- non-crystalline In-Zn oxide of metal composition In:Zn = 5:1, O atom (bonded to 3 In; 1.82 Å from the defect) at interstitial H (charge -1; as a hydroxyl; nearest metals In at 2.5 Å, In at 2.6 Å, In at 2.6 Å, In at 2.8 Å and In at 2.9 Å): r²SCAN (remark: not checked against measurements; a learned potential made the glass; it may ionize in a larger cell; metals trap two of the electrons, and in HSE06 such forms are almost never as stable as charge +1; without the cell's charged background, about 0.2 eV higher per unit of positive charge; with the core hole its sign may differ) O 1s binding energy shift in the initial-state approximation, relative to the O mean in the pristine film -0.24 eV, defect-induced initial-state shift in the O 1s binding energy of the same atom 0.38 eV
- amorphous In-Ga-Zn-O (In:Ga:Zn = 1:2:1), O atom (bonded to 2 In, 1 Ga and 1 Zn; 2.23 Å from the defect) at interstitial H (charge -1; as a hydroxyl; nearest metals Zn at 2.2 Å, Ga at 2.2 Å, In at 2.7 Å, Zn at 2.8 Å and Ga at 3.1 Å): r²SCAN (remark: not checked against measurements; a learned potential made the glass; metals trap two of the electrons, and in HSE06 such forms are almost never as stable as charge +1; without the cell's charged background, about 0.2 eV higher per unit of positive charge; with the core hole its sign may differ) O 1s binding energy shift in the initial-state approximation, relative to the O mean in the pristine film -0.35 eV, defect-induced initial-state shift in the O 1s binding energy of the same atom -0.10 eV
- amorphous In-Ga-Zn-O (In:Ga:Zn = 3:2:1), O atom (bonded to 2 Ga; 2.87 Å from the defect) at an O vacancy holding one H (charge -1; as H on metal; the missing O was bonded to 2 In, 1 Ga and 1 Zn; nearest metals Ga at 2.1 Å, In at 2.1 Å, Zn at 2.5 Å, In at 2.5 Å and In at 3.6 Å): r²SCAN (remark: not checked against measurements; a learned potential made the glass; metals trap two of the electrons, and in HSE06 such forms are almost never as stable as charge +1; includes a lasting rearrangement of the glass; without the cell's charged background, about 0.2 eV higher per unit of positive charge; with the core hole its sign may differ) O 1s binding energy shift in the initial-state approximation, relative to the O mean in the pristine film -0.20 eV, defect-induced initial-state shift in the O 1s binding energy of the same atom -0.19 eV
- non-crystalline In-Zn oxide of metal composition In:Zn = 1:3, O atom (bonded to 1 In and 3 Zn; 3.35 Å from the defect) at an O vacancy (charge +2; the missing O was bonded to 4 Zn; nearest metals Zn at 2.2 Å, Zn at 2.4 Å, Zn at 2.5 Å, Zn at 2.8 Å and Zn at 3.5 Å): r²SCAN (remark: not checked against measurements; a learned potential made the glass; without the cell's charged background, about 0.2 eV higher per unit of positive charge; with the core hole its sign may differ) O 1s binding energy shift in the initial-state approximation, relative to the O mean in the pristine film -0.17 eV, defect-induced initial-state shift in the O 1s binding energy of the same atom 0.27 eV
- non-crystalline In-Zn oxide of metal composition In:Zn = 1:1, O atom (neighbours In at 2.07 Å (which has 4 O), In at 2.08 Å (5 O), In at 2.14 Å (6 O), In at 2.43 Å (6 O); 2.52 Å from the defect) at an O vacancy holding two H (charge 0; as two H on metals; the missing O was bonded to 2 In and 2 Zn; nearest metals Zn at 2.0 Å, In at 2.1 Å, Zn at 2.5 Å, In at 2.7 Å and In at 3.4 Å): r²SCAN (remark: not checked against measurements; a learned potential made the glass; the structure isn't a minimum in HSE06; with the core hole its sign may differ) O 1s binding energy shift in the initial-state approximation, relative to the O mean in the pristine film -0.21 eV, defect-induced initial-state shift in the O 1s binding energy of the same atom -0.72 eV
- amorphous In-Ga-Zn-O (In:Ga:Zn = 2:1:2), O atom (bonded to 2 In and 1 Zn; 3.38 Å from the defect) at interstitial H (charge -1; as a hydroxyl; nearest metals Zn at 2.3 Å, Zn at 2.4 Å, In at 2.4 Å, Zn at 2.5 Å and Ga at 3.3 Å): r²SCAN (remark: not checked against measurements; a learned potential made the glass; it may ionize in a larger cell; metals trap two of the electrons, and in HSE06 such forms are almost never as stable as charge +1; without the cell's charged background, about 0.2 eV higher per unit of positive charge; with the core hole its sign may differ) O 1s binding energy shift in the initial-state approximation, relative to the O mean in the pristine film -0.44 eV, defect-induced initial-state shift in the O 1s binding energy of the same atom 0.03 eV
- non-crystalline Ga-Zn oxide of metal composition Ga:Zn = 1:5, O atom (bonded to 1 Ga and 2 Zn; 3.03 Å from the defect) at interstitial H (charge +1; as a hydroxyl; nearest metals Zn at 2.4 Å, Zn at 2.4 Å, Zn at 2.5 Å, Zn at 2.5 Å and Zn at 2.7 Å): r²SCAN (remark: not checked against measurements; a learned potential made the glass; without the cell's charged background, about 0.2 eV higher per unit of positive charge; with the core hole its sign may differ) O 1s binding energy shift in the initial-state approximation, relative to the O mean in the pristine film 0.07 eV, defect-induced initial-state shift in the O 1s binding energy of the same atom 0.14 eV
- non-crystalline Ga-Zn oxide of metal composition Ga:Zn = 1:1, O atom (bonded to 1 Ga and 2 Zn; 3.08 Å from the defect) at an O vacancy (charge 0; the missing O was bonded to 1 Ga and 3 Zn; nearest metals Zn at 1.6 Å, Ga at 1.6 Å, Zn at 1.8 Å, Ga at 3.0 Å and Zn at 3.0 Å): r²SCAN (remark: not checked against measurements; a learned potential made the glass; with the core hole its sign may differ) O 1s binding energy shift in the initial-state approximation, relative to the O mean in the pristine film -0.41 eV, defect-induced initial-state shift in the O 1s binding energy of the same atom -0.03 eV
- amorphous Ga₂O₃ (a-Ga₂O₃), O atom (bonded to 3 Ga; 2.28 Å from the defect) at interstitial H (charge -1; as H on metal; nearest metals Ga at 1.6 Å, Ga at 1.8 Å, Ga at 2.8 Å, Ga at 2.8 Å and Ga at 3.0 Å): r²SCAN (remark: not checked against measurements; a learned potential made the glass; usually not the lowest form at this charge; includes a lasting rearrangement of the glass; without the cell's charged background, about 0.2 eV higher per unit of positive charge; with the core hole its sign may differ) O 1s binding energy shift in the initial-state approximation, relative to the O mean in the pristine film -0.75 eV, defect-induced initial-state shift in the O 1s binding energy of the same atom -0.16 eV
- amorphous InGaZnO₄ with a low mass density of 5.24 g cm⁻³, O atom (bonded to 1 In and 2 Ga; 2.70 Å from the defect) at an O vacancy (charge +2; the missing O was bonded to 1 In, 1 Ga and 1 Zn; nearest metals Zn at 1.8 Å, In at 2.3 Å, Ga at 2.5 Å, Ga at 3.5 Å and In at 4.0 Å): r²SCAN (remark: not checked against measurements; a learned potential made the glass; includes a lasting rearrangement of the glass; without the cell's charged background, about 0.2 eV higher per unit of positive charge; with the core hole its sign may differ) O 1s binding energy shift in the initial-state approximation, relative to the O mean in the pristine film 0.42 eV, defect-induced initial-state shift in the O 1s binding energy of the same atom 0.08 eV
- non-crystalline Ga-Zn oxide of metal composition Ga:Zn = 2:1, O atom (bonded to 2 Ga and 2 Zn; 3.68 Å from the defect) at an O vacancy holding two H (charge 0; as two H on metals; the missing O was bonded to 2 Ga and 2 Zn; nearest metals Ga at 2.2 Å, Ga at 2.4 Å, Zn at 2.5 Å, Zn at 2.6 Å and Ga at 3.6 Å): r²SCAN (remark: not checked against measurements; a learned potential made the glass; with the core hole its sign may differ) O 1s binding energy shift in the initial-state approximation, relative to the O mean in the pristine film 0.02 eV, defect-induced initial-state shift in the O 1s binding energy of the same atom -0.03 eV
- amorphous In-Ga-Zn-O (In:Ga:Zn = 3:1:1), O atom (bonded to 3 In and 1 Zn; 2.55 Å from the defect) at an O vacancy holding one H (charge +1; as H on metal; the missing O was bonded to 2 In and 2 Zn; nearest metals Zn at 1.9 Å, Zn at 1.9 Å, In at 2.1 Å, In at 2.5 Å and Zn at 3.7 Å): r²SCAN (remark: not checked against measurements; a learned potential made the glass; without the cell's charged background, about 0.2 eV higher per unit of positive charge; with the core hole its sign may differ) O 1s binding energy shift in the initial-state approximation, relative to the O mean in the pristine film 0.18 eV, defect-induced initial-state shift in the O 1s binding energy of the same atom 0.24 eV
- amorphous In-Ga-Zn oxide (In:Ga:Zn = 1:3:2), O atom (bonded to 1 In and 2 Ga; 3.23 Å from the defect) at an O vacancy (charge +2; the missing O was bonded to 2 In and 1 Ga; nearest metals In at 2.2 Å, Ga at 2.8 Å, In at 3.0 Å, Zn at 3.2 Å and Ga at 3.3 Å): r²SCAN (remark: not checked against measurements; a learned potential made the glass; without the cell's charged background, about 0.2 eV higher per unit of positive charge; with the core hole its sign may differ) O 1s binding energy shift in the initial-state approximation, relative to the O mean in the pristine film -0.09 eV, defect-induced initial-state shift in the O 1s binding energy of the same atom -0.13 eV
- amorphous In-Ga-Zn-O (In:Ga:Zn = 5:1:6), O atom (neighbours Ga at 1.87 Å (which has 4 O), In at 2.13 Å (6 O), In at 2.35 Å (6 O), In at 2.43 Å (5 O)), defect-free, quenched sample 7: r²SCAN (remark: not checked against measurements; a learned potential made the glass) O 1s binding energy shift in the initial-state approximation, relative to the O mean in the pristine film 0.07 eV
- non-crystalline In-Ga oxide of metal composition In:Ga = 3:1, O atom (bonded to 3 In and 1 Ga; 2.43 Å from the defect) at an O vacancy (charge 0; the missing O was bonded to 2 In and 2 Ga; nearest metals Ga at 1.5 Å, Ga at 1.7 Å, In at 2.5 Å, In at 2.7 Å and In at 3.6 Å): r²SCAN (remark: not checked against measurements; a learned potential made the glass; with the core hole its sign may differ) O 1s binding energy shift in the initial-state approximation, relative to the O mean in the pristine film 0.20 eV, defect-induced initial-state shift in the O 1s binding energy of the same atom 0.20 eV
- non-crystalline In-Ga oxide of metal composition In:Ga = 1:2, O atom (bonded to 1 In and 2 Ga; 2.91 Å from the defect) at interstitial H (charge -1; as a hydroxyl; nearest metals Ga at 2.5 Å, Ga at 2.6 Å, In at 2.8 Å, In at 3.0 Å and In at 3.1 Å): r²SCAN (remark: not checked against measurements; a learned potential made the glass; metals trap two of the electrons, and in HSE06 such forms are almost never as stable as charge +1; includes a lasting rearrangement of the glass; without the cell's charged background, about 0.2 eV higher per unit of positive charge; with the core hole its sign may differ) O 1s binding energy shift in the initial-state approximation, relative to the O mean in the pristine film -0.34 eV, defect-induced initial-state shift in the O 1s binding energy of the same atom -0.24 eV
- amorphous In-Ga oxide (In:Ga = 2:1), O atom (bonded to 1 In and 2 Ga; 3.91 Å from the defect) at interstitial H (charge -1; as H on metal; nearest metals Ga at 1.6 Å, In at 2.1 Å, In at 2.6 Å, In at 3.2 Å and In at 3.5 Å): r²SCAN (remark: not checked against measurements; a learned potential made the glass; usually not the lowest form at this charge; without the cell's charged background, about 0.2 eV higher per unit of positive charge; with the core hole its sign may differ) O 1s binding energy shift in the initial-state approximation, relative to the O mean in the pristine film -0.51 eV, defect-induced initial-state shift in the O 1s binding energy of the same atom -0.41 eV
- non-crystalline In-Ga oxide of metal composition In:Ga = 1:5, O atom (bonded to 1 In and 2 Ga; 3.59 Å from the defect) at interstitial H (charge -1; as a hydroxyl; nearest metals Ga at 2.3 Å, Ga at 2.8 Å, Ga at 2.8 Å, Ga at 2.8 Å and Ga at 3.2 Å): r²SCAN (remark: not checked against measurements; a learned potential made the glass; the structure isn't a minimum in HSE06; metals trap two of the electrons, and in HSE06 such forms are almost never as stable as charge +1; without the cell's charged background, about 0.2 eV higher per unit of positive charge; with the core hole its sign may differ) O 1s binding energy shift in the initial-state approximation, relative to the O mean in the pristine film -0.69 eV, defect-induced initial-state shift in the O 1s binding energy of the same atom 0.05 eV
- amorphous In-Ga-Zn oxide (In:Ga:Zn = 5:1:3), O atom (bonded to 2 In and 2 Zn; 3.30 Å from the defect) at interstitial H (charge -1; as H on metal; nearest metals Zn at 1.7 Å, In at 1.9 Å, Zn at 2.6 Å, In at 3.2 Å and In at 3.3 Å): r²SCAN (remark: not checked against measurements; a learned potential made the glass; usually not the lowest form at this charge; includes a lasting rearrangement of the glass; without the cell's charged background, about 0.2 eV higher per unit of positive charge; with the core hole its sign may differ) O 1s binding energy shift in the initial-state approximation, relative to the O mean in the pristine film 0.29 eV, defect-induced initial-state shift in the O 1s binding energy of the same atom 0.08 eV
- amorphous In-Ga-Zn-O (In:Ga:Zn = 4:1:1), O atom (bonded to 2 In and 1 Ga; to 3 In and 1 Ga without the defect; 3.41 Å from the defect) at an O vacancy (charge +2; the missing O was bonded to 3 In and 2 Zn; nearest metals In at 2.3 Å, Zn at 2.5 Å, In at 2.5 Å, Zn at 2.5 Å and In at 2.6 Å): r²SCAN (remark: not checked against measurements; a learned potential made the glass; includes a lasting rearrangement of the glass; without the cell's charged background, about 0.2 eV higher per unit of positive charge; with the core hole its sign may differ) O 1s binding energy shift in the initial-state approximation, relative to the O mean in the pristine film 0.38 eV, defect-induced initial-state shift in the O 1s binding energy of the same atom -0.12 eV
- non-crystalline Ga-Zn oxide of metal composition Ga:Zn = 5:1, O atom (neighbours Ga at 1.82 Å (which has 4 O), Ga at 1.94 Å (4 O), Ga at 1.94 Å (5 O); H at 2.29 Å; 2.29 Å from the defect) at an O vacancy with one H 2.2 Å away (charge -1; as H on metal; the missing O was bonded to 2 Ga and 1 Zn; the metals nearest to the vacant site are Ga at 1.4 Å, Ga at 1.6 Å, Zn at 2.4 Å, Ga at 2.7 Å and Zn at 3.1 Å): r²SCAN (remark: not checked against measurements; a learned potential made the glass; metals trap two of the electrons; without the cell's charged background, about 0.2 eV higher per unit of positive charge; with the core hole its sign may differ) O 1s binding energy shift in the initial-state approximation, relative to the O mean in the pristine film -0.57 eV, defect-induced initial-state shift in the O 1s binding energy of the same atom -0.50 eV
- non-crystalline Ga-Zn oxide of metal composition Ga:Zn = 1:2, O atom (bonded to 1 Ga and 2 Zn; 3.28 Å from the defect) at an O vacancy holding one H (charge -1; as H on metal; the missing O was bonded to 3 Ga; nearest metals Ga at 1.5 Å, Ga at 1.9 Å, Ga at 2.0 Å, Zn at 2.5 Å and Zn at 3.4 Å): r²SCAN (remark: not checked against measurements; a learned potential made the glass; it may ionize in a larger cell; metals trap two of the electrons, and in HSE06 such forms are almost never as stable as charge +1; without the cell's charged background, about 0.2 eV higher per unit of positive charge; with the core hole its sign may differ) O 1s binding energy shift in the initial-state approximation, relative to the O mean in the pristine film -0.18 eV, defect-induced initial-state shift in the O 1s binding energy of the same atom -0.13 eV
- amorphous In2O3, O atom (bonded to 4 In; 3.04 Å from the defect) at an O vacancy holding one H (charge +1; as H on metal; the missing O was bonded to 4 In; nearest metals In at 2.3 Å, In at 2.4 Å, In at 2.5 Å, In at 2.5 Å and In at 3.0 Å): r²SCAN (remark: not checked against measurements; a learned potential made the glass; without the cell's charged background, about 0.2 eV higher per unit of positive charge; with the core hole its sign may differ) O 1s binding energy shift in the initial-state approximation, relative to the O mean in the pristine film 0.17 eV, defect-induced initial-state shift in the O 1s binding energy of the same atom 0.04 eV
- amorphous In-Ga-Zn-O (In:Ga:Zn = 1:3:6), O atom (bonded to 1 In and 3 Zn; 2.82 Å from the defect) at an O vacancy holding two H (charge 0; as two H on metals; the missing O was bonded to 1 Ga and 3 Zn; nearest metals Ga at 1.6 Å, Zn at 2.1 Å, Zn at 2.2 Å, Zn at 2.7 Å and Zn at 3.4 Å): r²SCAN (remark: not checked against measurements; a learned potential made the glass; with the core hole its sign may differ) O 1s binding energy shift in the initial-state approximation, relative to the O mean in the pristine film -0.04 eV, defect-induced initial-state shift in the O 1s binding energy of the same atom -0.15 eV